* SrY(BO3)2 (space group R-3): DFT-r2SCAN elastic constant (C11) 168 GPa, elastic constant (C12) 74.1 GPa, elastic constant (C13) 69.5 GPa, elastic constant (C33) 94.5 GPa, elastic constant (C44) 35.7 GPa, elastic constant (C14) 18.2 GPa
* Hf5NbRu4 (space group P4/mmm): DFT-r2SCAN colour CIELAB (L*) 77, colour CIELAB (a*) 1, colour CIELAB (b*) 5, colour CIELAB (C*) 5
* Ti5NiSb3 (space group P63/mcm): DFT-r2SCAN mean Bader charge (Ti) 1.13 e, mean Bader charge (Ni) -1.17 e, mean Bader charge (Sb) -1.49 e
* La3IrPt2Sn3 (space group P-62m): DFT-r2SCAN reflectance (450 nm) 48 %, reflectance (550 nm) 46 %, reflectance (633 nm) 53 %, reflectance (650 nm) 54 %
* LiSrNpO5 (space group C2/c): DFT-r2SCAN hole mass (at 11° from [10−1]) 1.5 m_e, hole mass (along b) 2.4 m_e, hole mass (at 2° from [101]) 5.6 m_e
* BiMgO3 (space group P2_1/c): DFT-r2SCAN elastic constant (C46) -10.7 GPa
* Ba2CaAg (space group P4mm): DFT-r2SCAN plasma frequency 2.35 eV, rms Fermi velocity 4.35 ×10⁵ m/s, resistivity times mean free path 41.1 ×10⁻¹⁶ Ω m², lowest plasma frequency 1.45 eV, highest plasma frequency 2.69 eV, resistivity times mean free path along best axis 31.4 ×10⁻¹⁶ Ω m²
* Li3TiV2O6 (space group P-1): r²SCAN+U shifted to the HSE06 gap refractive index at long wavelengths 2.61, electronic permittivity 6.81, refractive index at 589 nm 2.15, birefringence at long wavelengths 1.138, birefringence at 589 nm 0.584, onset of direct absorption at 1 per μm 1.04 eV
* Zn2(SeO4)(TeO3) (space group P21): DFT-r2SCAN mean Bader charge (Zn) 1.42 e, mean Bader charge (Te) 2.40 e, mean Bader charge (Se) 2.97 e, mean Bader charge (O) -1.17 e
* Sr2Ir5B4 (space group Fmmm): DFT-r2SCAN mean interband ε2 from 800 to 2500 nm 16
* TiPdZn (space group P-3m1): DFT-r2SCAN shear modulus 43.0 GPa, Young's modulus 118 GPa, Poisson ratio 0.37, density 8.07 g/cm³, hydrostatic bulk modulus 148 GPa, universal anisotropy index 1.8
* Cu6GaSi (space group Pmm2): DFT-r2SCAN volume 11.9 Å³/atom
* Ag2AsSe2S (space group Cmc2_1): DFT-HSE06 calculated band gap 0.00 eV
* L10 NiCu: DFT-r2SCAN nearest neighbours (Cu–Cu) 2.48 Å, nearest neighbours (Ni–Ni) 2.48 Å
* YCoGa3 (space group Pnma): DFT-r2SCAN states at the Fermi level 0.43 per eV per atom
* Ag2CrO2(PO4) (space group C2/m): r²SCAN+U electron density of states mass 8.4 m_e, effective density of conduction states at 300 K 6.1e+20 per cm³, distance to the next conduction band of its spin 0.11 eV, distance to the conduction bottom of the other spin 1.06 eV, hole mass 2.9 m_e, hole density of states mass 1.7 m_e